Relaxed structures from a DFT study of Ca on Ga's site at the threading edge (a-type) dislocation in GaN (P63mc)

They can include metastable forms and reference structures, such as a clean host or a free molecule. Learned potentials proposed many of the starting structures, and made any amorphous part.

The defect in the dipole's cell (CaGa339N340, charge -1), relaxed in r2SCAN:
680
Lattice="27.1075 0 -0.0001 1.6682 27.6389 -0.0003 0 0 10.3674" pbc="T T T"
Ga 22.831 0.233 0.003
Ga 16.076 0.324 0.007
Ga 26.227 0.373 0.001
Ga 12.685 0.51 0.003
Ga 2.528 0.552 0.001
Ga 5.926 0.7 0.001
Ga 9.291 0.687 0.002
Ga 17.824 2.945 0
Ga 21.143 2.905 0
Ga 24.473 2.967 -0.001
Ga 0.736 3.107 -0.001
Ga 14.472 3.087 0.001
Ga 4.154 3.301 -0.001
Ga 11.071 3.289 0
Ga 7.615 3.465 0.001
Ga 18.029 8.426 -0.001
Ga 14.938 8.56 0
Ga 7.627 17.421 -0.001
Ga 10.71 17.38 0
Ga 23.971 19.641 0.013
Ga 18.396 19.748 -0.001
Ga 12.326 20.111 0.001
Ga 6.048 20.164 0
Ga 9.195 20.177 0.001
Ga 24.847 22.514 0.015
Ga 17.437 22.579 0.004
Ga 28.177 22.716 0
Ga 14.121 22.786 0.002
Ga 7.612 22.913 -0.001
Ga 10.862 22.892 0
Ga 22.802 25.13 0.003
Ga 19.403 25.182 0.008
Ga 26.275 25.276 -0.001
Ga 15.967 25.375 0.001
Ga 2.576 25.458 -0.001
Ga 5.939 25.593 -0.001
Ga 9.264 25.631 0.001
Ga 12.591 25.556 0.001
Ga 21.197 19.045 0.119
N 18.028 8.435 1.948
N 21.159 8.38 1.947
N 24.297 8.419 1.947
N 14.934 8.576 1.947
N 27.407 8.552 1.946
N 3.327 8.775 1.938
N 11.919 8.794 1.938
N 6.147 9.178 1.889
N 9.105 9.188 1.889
N 19.634 11.181 1.938
N 22.7 11.166 1.937
N 16.596 11.32 1.941
N 25.751 11.279 1.938
N 1.641 11.505 1.937
N 13.608 11.541 1.939
N 4.574 11.809 1.923
N 10.677 11.826 1.924
N 7.625 11.938 1.919
N 21.171 13.921 1.924
N 18.158 14.049 1.931
N 24.198 13.993 1.926
N 27.174 14.241 1.934
N 15.187 14.296 1.939
N 3.039 14.499 1.933
N 12.212 14.529 1.935
N 6.084 14.649 1.932
N 9.168 14.657 1.933
N 19.693 16.738 1.914
N 22.676 16.671 1.903
N 16.76 17.048 1.937
N 25.607 16.97 1.927
N 1.486 17.216 1.935
N 13.765 17.261 1.94
N 4.535 17.371 1.939
N 7.626 17.429 1.94
N 10.716 17.392 1.941
N 21.215 19.447 1.874
N 23.955 19.707 1.928
N 18.428 19.788 1.942
N 26.94 19.924 1.928
N 15.413 19.983 1.938
N 2.914 20.076 1.941
N 12.327 20.115 1.946
N 6.048 20.163 1.945
N 9.196 20.177 1.947
N 19.464 0.167 1.968
N 22.826 0.194 1.972
N 16.084 0.285 1.973
N 26.227 0.339 1.964
N 2.527 0.519 1.965
N 12.685 0.481 1.969
N 5.926 0.679 1.971
N 9.29 0.667 1.972
N 17.825 2.925 1.965
N 21.142 2.885 1.963
N 24.471 2.94 1.963
N 0.738 3.077 1.963
N 14.473 3.058 1.967
N 4.154 3.268 1.968
N 11.07 3.26 1.97
N 7.614 3.457 1.983
N 19.521 5.628 1.958
N 22.779 5.626 1.957
N 16.256 5.709 1.96
N 26.059 5.705 1.959
N 2.277 5.863 1.963
N 12.947 5.87 1.965
N 5.693 6.136 1.974
N 9.54 6.144 1.975
N 24.781 22.489 1.966
N 17.492 22.568 1.974
N 28.159 22.693 1.955
N 4.348 22.834 1.953
N 14.138 22.77 1.96
N 7.611 22.9 1.955
N 10.866 22.879 1.957
N 19.391 25.126 1.985
N 22.832 25.065 1.986
N 26.284 25.241 1.963
N 15.96 25.348 1.966
N 2.578 25.425 1.96
N 12.589 25.534 1.964
N 5.938 25.57 1.961
N 9.262 25.612 1.964
N 21.112 22.278 2.173
Ga 19.475 2.014 2.593
Ga 22.812 2.037 2.595
Ga 16.124 2.127 2.595
Ga 26.184 2.173 2.594
Ga 12.736 2.322 2.597
Ga 2.481 2.354 2.596
Ga 5.911 2.535 2.599
Ga 9.315 2.524 2.6
Ga 21.147 4.724 2.592
Ga 17.87 4.764 2.593
Ga 24.434 4.777 2.593
Ga 0.65 4.908 2.593
Ga 14.565 4.894 2.594
Ga 4.042 5.101 2.598
Ga 11.186 5.097 2.598
Ga 7.616 5.32 2.636
Ga 16.432 7.546 2.594
Ga 19.576 7.466 2.593
Ga 22.739 7.463 2.593
Ga 25.896 7.539 2.593
Ga 1.904 7.683 2.594
Ga 13.335 7.692 2.595
Ga 4.922 7.895 2.594
Ga 10.328 7.904 2.595
Ga 21.163 10.213 2.591
Ga 18.076 10.27 2.592
Ga 24.257 10.252 2.591
Ga 15.032 10.417 2.593
Ga 27.319 10.389 2.591
Ga 3.212 10.614 2.588
Ga 12.042 10.636 2.589
Ga 6.128 10.969 2.588
Ga 9.127 10.977 2.588
Ga 19.633 13.006 2.587
Ga 22.702 12.989 2.586
Ga 25.752 13.109 2.587
Ga 16.604 13.156 2.589
Ga 1.631 13.347 2.586
Ga 13.628 13.386 2.588
Ga 4.599 13.621 2.589
Ga 10.659 13.639 2.59
Ga 7.628 13.736 2.59
Ga 21.168 15.73 2.577
Ga 24.218 15.811 2.579
Ga 18.144 15.876 2.584
Ga 15.198 16.146 2.587
Ga 27.173 16.085 2.582
Ga 3.05 16.328 2.588
Ga 12.208 16.358 2.59
Ga 6.093 16.467 2.59
Ga 9.164 16.477 2.591
Ga 22.652 18.48 2.56
Ga 19.734 18.562 2.572
Ga 25.52 18.82 2.573
Ga 16.857 18.906 2.586
Ga 1.413 19.054 2.585
Ga 13.837 19.1 2.589
Ga 4.501 19.201 2.588
Ga 10.748 19.222 2.591
Ga 7.625 19.257 2.59
Ga 23.089 21.44 2.628
Ga 19.197 21.549 2.561
Ga 26.538 21.726 2.574
Ga 15.756 21.8 2.573
Ga 2.737 21.9 2.582
Ga 12.474 21.944 2.586
Ga 5.995 21.994 2.587
Ga 9.233 22.009 2.588
Ga 21.097 24.138 2.613
Ga 24.599 24.315 2.584
Ga 17.627 24.399 2.581
Ga 28.026 24.518 2.585
Ga 14.237 24.603 2.588
Ga 4.287 24.666 2.588
Ga 7.608 24.736 2.59
Ga 10.91 24.715 2.59
Ga 22.81 26.921 2.597
Ga 19.424 26.983 2.586
Ga 26.222 27.074 2.592
Ga 16.016 27.186 2.593
Ga 2.526 27.257 2.592
Ga 5.922 27.411 2.592
Ga 12.624 27.377 2.593
Ga 9.274 27.458 2.593
Ga 7.629 8.453 2.718
N 16.44 7.544 4.539
N 19.579 7.468 4.54
N 22.738 7.467 4.54
N 25.889 7.539 4.537
N 1.887 7.674 4.532
N 13.355 7.682 4.534
N 4.889 7.87 4.523
N 10.365 7.878 4.523
N 7.63 8.159 4.51
N 21.162 10.205 4.532
N 24.262 10.242 4.532
N 18.071 10.258 4.533
N 15.026 10.4 4.534
N 27.328 10.371 4.531
N 3.224 10.592 4.527
N 12.034 10.615 4.529
N 6.145 10.925 4.505
N 9.113 10.934 4.505
N 19.625 12.991 4.524
N 22.707 12.974 4.522
N 16.591 13.137 4.528
N 25.769 13.086 4.524
N 1.653 13.319 4.527
N 13.612 13.362 4.531
N 4.618 13.595 4.521
N 10.644 13.613 4.523
N 7.63 13.714 4.518
N 21.165 15.709 4.506
N 24.236 15.782 4.509
N 18.135 15.858 4.517
N 27.199 16.048 4.522
N 15.186 16.118 4.53
N 3.069 16.304 4.528
N 12.196 16.336 4.531
N 6.101 16.451 4.528
N 9.16 16.46 4.529
N 22.676 18.424 4.471
N 19.731 18.54 4.492
N 25.563 18.757 4.506
N 16.851 18.874 4.527
N 1.432 19.031 4.53
N 13.83 19.08 4.536
N 4.51 19.19 4.535
N 7.627 19.249 4.537
N 10.744 19.211 4.538
N 26.591 21.729 4.539
N 15.713 21.802 4.541
N 2.752 21.907 4.542
N 12.463 21.947 4.546
N 5.999 22.001 4.544
N 9.231 22.014 4.546
N 19.475 2.046 4.559
N 22.814 2.064 4.558
N 16.118 2.171 4.557
N 26.186 2.207 4.555
N 2.483 2.39 4.559
N 12.729 2.359 4.561
N 9.31 2.55 4.569
N 5.913 2.56 4.569
N 21.149 4.744 4.55
N 17.873 4.785 4.551
N 24.433 4.796 4.55
N 0.645 4.933 4.551
N 14.568 4.92 4.553
N 4.038 5.129 4.56
N 11.188 5.124 4.562
N 7.615 5.331 4.594
N 23.336 21.374 4.555
N 19.025 21.574 4.56
N 21.033 24.26 4.614
N 24.606 24.348 4.559
N 17.594 24.452 4.555
N 28.032 24.55 4.551
N 14.223 24.63 4.554
N 4.291 24.691 4.551
N 10.905 24.734 4.553
N 7.608 24.755 4.552
N 22.807 26.95 4.57
N 19.405 27.058 4.555
N 26.227 27.111 4.557
N 16.003 27.232 4.559
N 2.531 27.294 4.555
N 5.925 27.44 4.558
N 12.616 27.407 4.56
N 9.272 27.482 4.559
Ga 23.981 19.663 5.12
Ga 24.804 22.487 5.13
Ga 19.459 0.192 5.19
Ga 22.818 0.211 5.185
Ga 16.074 0.328 5.187
Ga 26.223 0.369 5.184
Ga 12.683 0.514 5.186
Ga 2.527 0.551 5.184
Ga 5.926 0.7 5.185
Ga 9.291 0.687 5.185
Ga 17.825 2.945 5.185
Ga 21.141 2.903 5.184
Ga 24.468 2.959 5.183
Ga 0.734 3.105 5.183
Ga 14.472 3.087 5.184
Ga 4.153 3.301 5.183
Ga 11.071 3.291 5.183
Ga 7.615 3.465 5.185
Ga 19.523 5.636 5.181
Ga 22.777 5.635 5.181
Ga 16.262 5.717 5.18
Ga 26.052 5.715 5.179
Ga 2.269 5.874 5.175
Ga 12.955 5.88 5.175
Ga 5.696 6.16 5.171
Ga 9.539 6.17 5.171
Ga 18.029 8.428 5.183
Ga 21.159 8.377 5.182
Ga 24.295 8.414 5.182
Ga 27.403 8.539 5.182
Ga 14.94 8.563 5.183
Ga 3.32 8.753 5.181
Ga 11.929 8.773 5.182
Ga 6.179 9.122 5.161
Ga 9.076 9.132 5.16
Ga 19.629 11.172 5.182
Ga 22.703 11.157 5.181
Ga 16.589 11.306 5.182
Ga 25.76 11.263 5.181
Ga 1.653 11.482 5.178
Ga 13.599 11.519 5.18
Ga 4.595 11.781 5.176
Ga 10.659 11.799 5.176
Ga 7.627 11.914 5.174
Ga 21.169 13.911 5.178
Ga 18.148 14.039 5.179
Ga 24.21 13.976 5.177
Ga 27.194 14.216 5.175
Ga 15.173 14.277 5.179
Ga 3.059 14.477 5.179
Ga 12.198 14.507 5.181
Ga 6.093 14.633 5.18
Ga 9.163 14.642 5.18
Ga 22.686 16.648 5.17
Ga 19.69 16.728 5.175
Ga 25.628 16.941 5.167
Ga 16.751 17.035 5.178
Ga 1.498 17.196 5.177
Ga 13.759 17.243 5.183
Ga 4.543 17.359 5.181
Ga 7.628 17.421 5.183
Ga 10.713 17.38 5.184
Ga 18.439 19.774 5.18
Ga 26.936 19.908 5.172
Ga 15.424 19.973 5.186
Ga 2.914 20.073 5.179
Ga 12.333 20.109 5.184
Ga 6.049 20.164 5.182
Ga 9.199 20.176 5.184
Ga 17.412 22.611 5.179
Ga 28.166 22.711 5.165
Ga 14.13 22.786 5.18
Ga 4.349 22.851 5.178
Ga 7.613 22.913 5.182
Ga 10.867 22.89 5.182
Ga 22.813 25.071 5.203
Ga 19.336 25.222 5.2
Ga 26.27 25.266 5.184
Ga 15.951 25.386 5.188
Ga 2.574 25.456 5.182
Ga 5.938 25.593 5.183
Ga 9.264 25.631 5.184
Ga 12.589 25.556 5.184
Ga 21.246 19.26 5.311
Ga 20.605 22.507 5.363
N 26.228 0.34 7.147
N 2.528 0.521 7.148
N 17.824 2.928 7.149
N 21.142 2.887 7.147
N 24.47 2.938 7.146
N 0.738 3.077 7.147
N 14.466 3.069 7.149
N 19.522 5.629 7.141
N 22.779 5.626 7.141
N 16.255 5.711 7.144
N 26.058 5.704 7.142
N 2.277 5.862 7.146
N 12.945 5.874 7.148
N 18.028 8.436 7.132
N 21.159 8.381 7.131
N 24.297 8.419 7.13
N 14.934 8.578 7.131
N 27.407 8.55 7.129
N 3.328 8.773 7.121
N 11.918 8.796 7.122
N 6.147 9.178 7.073
N 9.104 9.189 7.072
N 19.634 11.183 7.122
N 22.7 11.166 7.12
N 16.597 11.322 7.124
N 25.752 11.276 7.121
N 1.643 11.5 7.12
N 13.607 11.54 7.123
N 4.574 11.807 7.107
N 10.677 11.826 7.107
N 7.625 11.937 7.102
N 21.171 13.926 7.108
N 24.199 13.989 7.109
N 18.16 14.055 7.114
N 27.18 14.228 7.116
N 15.186 14.295 7.121
N 3.042 14.496 7.117
N 12.212 14.528 7.119
N 6.085 14.647 7.116
N 9.168 14.657 7.117
N 22.68 16.672 7.088
N 19.697 16.757 7.096
N 25.629 16.936 7.105
N 16.753 17.046 7.117
N 1.493 17.21 7.118
N 13.762 17.259 7.123
N 4.539 17.369 7.122
N 7.627 17.428 7.124
N 10.716 17.39 7.124
N 21.237 19.506 7.114
N 24.042 19.591 7.056
N 18.393 19.784 7.099
N 26.968 19.915 7.117
N 15.397 19.985 7.126
N 2.929 20.077 7.123
N 12.319 20.115 7.128
N 6.053 20.164 7.128
N 9.194 20.177 7.13
N 24.927 22.51 7.105
N 17.359 22.606 7.13
N 28.208 22.706 7.125
N 4.362 22.839 7.134
N 14.102 22.779 7.136
N 7.613 22.902 7.137
N 10.855 22.882 7.138
N 26.288 25.242 7.149
N 2.583 25.431 7.142
N 12.579 25.541 7.147
N 5.939 25.573 7.145
N 9.26 25.614 7.147
N 19.458 0.169 7.158
N 22.823 0.189 7.151
N 16.063 0.314 7.151
N 12.676 0.491 7.152
N 5.925 0.681 7.154
N 9.287 0.67 7.155
N 4.154 3.269 7.152
N 11.067 3.264 7.154
N 7.613 3.458 7.167
N 5.693 6.136 7.158
N 9.539 6.146 7.159
N 20.617 22.46 7.237
N 22.827 25.044 7.161
N 19.305 25.217 7.154
N 15.933 25.369 7.15
Ga 22.651 18.479 7.734
Ga 19.739 18.595 7.736
Ga 19.476 2.018 7.779
Ga 22.812 2.035 7.777
Ga 16.115 2.145 7.781
Ga 26.184 2.174 7.777
Ga 12.731 2.329 7.781
Ga 2.482 2.356 7.779
Ga 5.911 2.536 7.783
Ga 9.313 2.527 7.783
Ga 21.148 4.726 7.777
Ga 17.87 4.767 7.777
Ga 24.433 4.776 7.776
Ga 0.649 4.908 7.776
Ga 14.561 4.901 7.778
Ga 4.042 5.102 7.782
Ga 11.184 5.1 7.782
Ga 7.615 5.321 7.819
Ga 16.432 7.547 7.778
Ga 19.576 7.467 7.777
Ga 22.739 7.464 7.776
Ga 25.896 7.539 7.776
Ga 1.905 7.682 7.778
Ga 13.334 7.695 7.779
Ga 4.923 7.894 7.778
Ga 10.328 7.905 7.778
Ga 21.163 10.213 7.774
Ga 18.076 10.271 7.775
Ga 24.257 10.252 7.774
Ga 15.033 10.419 7.776
Ga 27.32 10.387 7.775
Ga 3.214 10.611 7.772
Ga 12.042 10.636 7.773
Ga 6.129 10.968 7.772
Ga 9.127 10.977 7.772
Ga 19.633 13.009 7.769
Ga 22.701 12.989 7.768
Ga 25.753 13.105 7.77
Ga 16.606 13.159 7.771
Ga 1.636 13.34 7.77
Ga 13.627 13.385 7.771
Ga 4.601 13.619 7.773
Ga 10.659 13.638 7.774
Ga 7.629 13.736 7.774
Ga 21.166 15.738 7.757
Ga 24.22 15.804 7.759
Ga 18.148 15.884 7.76
Ga 15.195 16.142 7.771
Ga 27.191 16.063 7.767
Ga 3.058 16.324 7.772
Ga 12.206 16.356 7.775
Ga 6.096 16.466 7.774
Ga 9.164 16.475 7.775
Ga 25.589 18.753 7.767
Ga 16.839 18.896 7.773
Ga 1.441 19.046 7.769
Ga 13.825 19.097 7.774
Ga 4.511 19.199 7.772
Ga 10.744 19.221 7.775
Ga 7.627 19.256 7.774
Ga 23.689 21.268 7.833
Ga 18.932 21.572 7.786
Ga 26.658 21.731 7.764
Ga 15.689 21.808 7.775
Ga 2.767 21.902 7.767
Ga 12.455 21.946 7.771
Ga 6.002 21.995 7.771
Ga 9.23 22.009 7.772
Ga 20.993 24.271 7.796
Ga 24.61 24.319 7.777
Ga 17.586 24.424 7.779
Ga 28.037 24.526 7.77
Ga 14.221 24.61 7.774
Ga 4.291 24.67 7.771
Ga 7.608 24.738 7.773
Ga 10.905 24.718 7.774
Ga 22.809 26.918 7.782
Ga 19.391 27.032 7.795
Ga 26.224 27.077 7.775
Ga 16.005 27.202 7.78
Ga 2.529 27.26 7.775
Ga 5.922 27.413 7.776
Ga 12.619 27.382 7.777
Ga 9.272 27.46 7.777
Ga 7.629 8.452 7.901
N 22.701 18.401 9.646
N 19.475 2.054 9.742
N 22.823 2.081 9.74
N 16.114 2.173 9.744
N 26.189 2.21 9.738
N 2.484 2.39 9.742
N 12.729 2.357 9.746
N 21.15 4.746 9.734
N 17.872 4.786 9.735
N 24.436 4.802 9.733
N 0.646 4.934 9.735
N 14.567 4.92 9.737
N 4.039 5.13 9.744
N 11.188 5.123 9.746
N 16.439 7.543 9.723
N 19.578 7.468 9.724
N 22.738 7.467 9.723
N 25.891 7.541 9.721
N 1.888 7.674 9.716
N 13.353 7.681 9.718
N 4.889 7.87 9.707
N 10.364 7.877 9.707
N 7.63 8.159 9.694
N 21.163 10.203 9.716
N 24.263 10.241 9.715
N 18.07 10.256 9.717
N 15.023 10.395 9.717
N 27.329 10.37 9.715
N 3.224 10.592 9.712
N 12.032 10.613 9.713
N 6.145 10.925 9.689
N 9.112 10.934 9.689
N 19.623 12.985 9.707
N 22.709 12.97 9.705
N 16.583 13.125 9.71
N 25.773 13.082 9.707
N 1.654 13.319 9.712
N 13.606 13.356 9.714
N 4.618 13.595 9.705
N 10.642 13.612 9.707
N 7.629 13.713 9.702
N 21.164 15.699 9.69
N 18.109 15.829 9.695
N 24.249 15.769 9.689
N 27.201 16.047 9.708
N 15.17 16.105 9.713
N 3.07 16.304 9.711
N 12.189 16.334 9.715
N 6.101 16.45 9.712
N 9.157 16.459 9.713
N 19.665 18.477 9.652
N 16.813 18.838 9.713
N 25.556 18.758 9.702
N 1.433 19.03 9.713
N 13.815 19.076 9.72
N 4.51 19.19 9.719
N 7.625 19.249 9.721
N 10.738 19.21 9.722
N 23.449 21.365 9.683
N 18.853 21.473 9.714
N 26.612 21.737 9.728
N 15.679 21.805 9.74
N 2.757 21.908 9.728
N 12.451 21.948 9.732
N 5.999 22.001 9.729
N 9.228 22.014 9.73
N 17.608 24.44 9.749
N 21.09 24.437 9.716
N 24.612 24.356 9.744
N 14.222 24.631 9.74
N 28.037 24.551 9.734
N 4.293 24.691 9.735
N 10.904 24.735 9.737
N 7.608 24.755 9.736
N 22.838 27.003 9.749
N 26.234 27.12 9.74
N 16.003 27.229 9.746
N 2.534 27.296 9.739
N 5.926 27.441 9.742
N 12.615 27.408 9.744
N 9.272 27.482 9.743
N 9.31 2.55 9.754
N 5.913 2.56 9.752
N 7.615 5.331 9.778
N 19.394 27.066 9.759
Ca 21.135 22.157 10.135
Ga 6.179 9.122 10.344
Ga 9.075 9.131 10.344
Ga 19.46 0.195 10.365
Ga 19.523 5.635 10.365
Ga 22.778 5.636 10.365
Ga 16.261 5.716 10.364
Ga 26.054 5.717 10.363
Ga 2.271 5.875 10.358
Ga 12.954 5.879 10.359
Ga 5.696 6.161 10.355
Ga 9.539 6.169 10.355
Ga 21.159 8.376 10.366
Ga 24.296 8.413 10.365
Ga 27.404 8.539 10.366
Ga 3.321 8.754 10.365
Ga 11.928 8.771 10.366
Ga 19.629 11.167 10.365
Ga 22.704 11.153 10.365
Ga 16.586 11.299 10.366
Ga 25.762 11.261 10.365
Ga 1.653 11.482 10.363
Ga 13.597 11.516 10.364
Ga 4.595 11.781 10.359
Ga 10.658 11.798 10.36
Ga 7.626 11.913 10.358
Ga 21.169 13.9 10.361
Ga 18.138 14.019 10.363
Ga 24.215 13.967 10.362
Ga 27.194 14.215 10.361
Ga 15.167 14.269 10.363
Ga 3.059 14.477 10.363
Ga 12.195 14.506 10.365
Ga 6.093 14.633 10.364
Ga 9.162 14.642 10.364
Ga 22.699 16.615 10.354
Ga 19.66 16.676 10.357
Ga 25.631 16.939 10.36
Ga 16.734 17.017 10.362
Ga 1.5 17.196 10.363
Ga 13.753 17.241 10.366
Ga 4.543 17.359 10.366
Ga 26.937 19.909 10.359
Ga 15.412 19.971 10.363
Ga 2.914 20.073 10.366
Ga 4.351 22.852 10.366
